dissociation of adsorbed SiBrCl3 into SiCl3* and Br* on Si-terminated t-WSi2(112) (tetragonal)
functional: harmonic transition-state theory on optB88-vdW//rev-vdW-DF2
remark: the same calculation in rev-vdW-DF2 missed its lab check on barriers
lg(k_fwd/s⁻¹) at 200 °C: 8.4
lg(k_fwd/s⁻¹) at 300 °C: 9.1
lg(k_fwd/s⁻¹) at 400 °C: 9.6
log10 kb (s⁻¹ per site, unit coverages) at 300 °C: -5.1
log₁₀ of the surface reaction probability per collision from the gas phase at 300 °C: -3.0

*MoF6 + *SiCl3 → *MoF5 + *SiCl3F on Si-terminated Mo3Si(110)
functional: harmonic transition-state theory on r2SCAN+rVV10//rev-vdW-DF2
remark: the same calculation in rev-vdW-DF2 missed its lab check on barriers; the saddle is only one stage's, and another may be higher; DFT didn't follow the whole path
log10(kf/s⁻¹) at 200 °C, per site at unit coverages: 0.2
log10(kf/s⁻¹) at 300 °C, per site at unit coverages: 2.0
log10(kf/s⁻¹) at 400 °C, per site at unit coverages: 3.3
log10 kb (s⁻¹ per site, unit coverages) at 300 °C: -0.2

Langmuir–Hinshelwood step Zn(C2H5)2F* + MoO2F* → MoO2(C2H5)F* + Zn(C2H5)F* on Mo(110)
functional: harmonic transition-state theory on optB88-vdW//rev-vdW-DF2
remark: the same calculation in rev-vdW-DF2 missed its lab check on barriers; a bond is so stretched that an adsorbate may be little more than its pieces; the barrier may be far too high, as the path may not begin at the reactant's lowest pose; only an estimate, as no saddle converged
log10(kf/s⁻¹) at 200 °C, per site at unit coverages: 1.2
log10(kf/s⁻¹) at 300 °C, per site at unit coverages: 3.3
log10(kf/s⁻¹) at 400 °C, per site at unit coverages: 4.7

MoNCl4* + H* → MoNCl3* + HCl* on the Mo/N-terminated β-Mo2N(001) surface
functional: harmonic transition-state theory on RPBE//rev-vdW-DF2
remark: the saddle is only one stage's, and another may be higher; DFT didn't follow the whole path; the saddle is mainly another motion than the bond's breaking
log10(kf/s⁻¹) at 200 °C, per site at unit coverages: -18.8
log10(kf/s⁻¹) at 300 °C, per site at unit coverages: -13.1
log10(kf/s⁻¹) at 400 °C, per site at unit coverages: -9.2
log10 kb (s⁻¹ per site, unit coverages) at 300 °C: -5.6

reaction Ru(chd)(CO)* → Ru(chd)* + CO* on Ru(10-11), chd: 1,3-cyclohexadiene
functional: harmonic transition-state theory on rev-vdW-DF2
remark: this method missed its lab check on barriers; the barrier may be far too high, as the path may not begin at the reactant's lowest pose
lg(k_fwd/s⁻¹) at 200 °C: 4.3
lg(k_fwd/s⁻¹) at 300 °C: 6.0
lg(k_fwd/s⁻¹) at 400 °C: 7.2
log10 kb (s⁻¹ per site, unit coverages) at 300 °C: 7.2

surface reaction cyclo[CH2CH2CH2CHCHCH](ads) → chd(ads) + H(ads) on Ir(211), chd: 1,3-cyclohexadiene
functional: harmonic transition-state theory on r2SCAN+rVV10//rev-vdW-DF2
remark: the same calculation in rev-vdW-DF2 missed its lab check on barriers
lg(k_fwd/s⁻¹) at 200 °C: 10.1
lg(k_fwd/s⁻¹) at 300 °C: 10.6
lg(k_fwd/s⁻¹) at 400 °C: 10.9
log10 kb (s⁻¹ per site, unit coverages) at 300 °C: 3.6

the reaction Al(CH3)2* + RhF6* → Al(CH3)2F* + RhF5* on Rh(111)
functional: harmonic transition-state theory on RPBE//rev-vdW-DF2
remark: the saddle is only one stage's, and another may be higher; a lower minimum lies just before the saddle; DFT didn't follow the whole path
log10(kf/s⁻¹) at 200 °C, per site at unit coverages: 7.7
log10(kf/s⁻¹) at 300 °C, per site at unit coverages: 8.5
log10(kf/s⁻¹) at 400 °C, per site at unit coverages: 9.1

reaction of adsorbed AlF with adsorbed H to form adsorbed Al and adsorbed HF on W(110)
functional: harmonic transition-state theory on r2SCAN+rVV10//rev-vdW-DF2
remark: the same calculation in rev-vdW-DF2 missed its lab check on barriers
log10(kf/s⁻¹) at 200 °C, per site at unit coverages: -16.3
log10(kf/s⁻¹) at 300 °C, per site at unit coverages: -11.0
log10(kf/s⁻¹) at 400 °C, per site at unit coverages: -7.3
log10 kb (s⁻¹ per site, unit coverages) at 300 °C: 11.3

elementary step Ti(C2H5)I3* + H* ⟶ TiI3* + C2H6* on Al-terminated γ-phase TiAl(110)
functional: harmonic transition-state theory on rev-vdW-DF2
remark: this method missed its lab check on barriers; a much lower path may exist
log10(kf/s⁻¹) at 200 °C, per site at unit coverages: -2.1
log10(kf/s⁻¹) at 300 °C, per site at unit coverages: 0.6
log10(kf/s⁻¹) at 400 °C, per site at unit coverages: 2.5
log10 kb (s⁻¹ per site, unit coverages) at 300 °C: -1.7

CH2CHCH* dissociation to CH2CHC* + H* on the CoSi(100) surface exposing both Co and Si
functional: harmonic transition-state theory on r2SCAN+rVV10//rev-vdW-DF2
remark: the same calculation in rev-vdW-DF2 missed its lab check on barriers; the slab's lower magnetic state isn't used
lg(k_fwd/s⁻¹) at 200 °C: 4.2
lg(k_fwd/s⁻¹) at 300 °C: 5.8
lg(k_fwd/s⁻¹) at 400 °C: 6.9
log10 kb (s⁻¹ per site, unit coverages) at 300 °C: 8.6

scission of surface-bound SiCl(CH3)3 into surface-bound SiCl(CH3)2 and CH3 on Co(0001)
functional: harmonic transition-state theory on RPBE//rev-vdW-DF2
remark: the path may rise further; only an estimate, as no saddle converged; further bonds break past the saddle; the reactant is unbound in this method, so this means little
lg(k_fwd/s⁻¹) at 200 °C: -5.0
lg(k_fwd/s⁻¹) at 300 °C: -2.1
lg(k_fwd/s⁻¹) at 400 °C: 0.0

surface reaction Ta(NH3)F3(a) → Ta(NH2)F3(a) + H(a) on the N termination of ε-TaN(10-11)
functional: harmonic transition-state theory on optB88-vdW//rev-vdW-DF2
remark: the same calculation in rev-vdW-DF2 missed its lab check on barriers
lg(k_fwd/s⁻¹) at 200 °C: 6.4
lg(k_fwd/s⁻¹) at 300 °C: 7.5
lg(k_fwd/s⁻¹) at 400 °C: 8.3
log10 kb (s⁻¹ per site, unit coverages) at 300 °C: -7.2

SiI2OC(CH3)(CHC(CH3)(O))* → acac* + SiI2* on Ni/Si-terminated NiSi(111), acac: acetylacetonate
functional: harmonic transition-state theory on rev-vdW-DF2
remark: this method missed its lab check on barriers
lg(k_fwd/s⁻¹) at 200 °C: 5.5
lg(k_fwd/s⁻¹) at 300 °C: 6.9
lg(k_fwd/s⁻¹) at 400 °C: 8.0

Zn–acac bond cleavage (Zn(acac)* → Zn* + acac*) on the Cu(111) facet, acac: acetylacetonate
functional: harmonic transition-state theory on r2SCAN+rVV10//rev-vdW-DF2
remark: the same calculation in rev-vdW-DF2 missed its lab check on barriers
lg(k_fwd/s⁻¹) at 200 °C: 3.3
lg(k_fwd/s⁻¹) at 300 °C: 5.0
lg(k_fwd/s⁻¹) at 400 °C: 6.2
log10 kb (s⁻¹ per site, unit coverages) at 300 °C: 11.4

I loss from SiH3I* to give SiH3* and I* on the Si-terminated (210) facet of TiSi (axis convention b < c < a)
functional: harmonic transition-state theory on RPBE//rev-vdW-DF2
remark: it probably has a faster way to split
lg(k_fwd/s⁻¹) at 200 °C: 12.1
lg(k_fwd/s⁻¹) at 300 °C: 12.1
lg(k_fwd/s⁻¹) at 400 °C: 12.2
log10 kb (s⁻¹ per site, unit coverages) at 300 °C: 11.5
log₁₀ of the surface reaction probability per collision from the gas phase at 300 °C: 0.0

the reaction Al(CH3)ClF* → AlClF* + CH3* on Al-terminated RuAl(100)
functional: harmonic transition-state theory on r2SCAN+rVV10//rev-vdW-DF2
remark: the same calculation in rev-vdW-DF2 missed its lab check on barriers; no saddle, as the path falls straight to the products
lg(k_fwd/s⁻¹) at 200 °C: -2.7
lg(k_fwd/s⁻¹) at 300 °C: 0.0
lg(k_fwd/s⁻¹) at 400 °C: 2.0
log10 kb (s⁻¹ per site, unit coverages) at 300 °C: 8.8
log₁₀ of the surface reaction probability per collision from the gas phase at 300 °C: 0.0